r2SCAN+rVV10 predicts that the (10-12) Sc2Zr3S5 surface in P-6m2, hexagonal has a γ_surf of 1.66 J m⁻².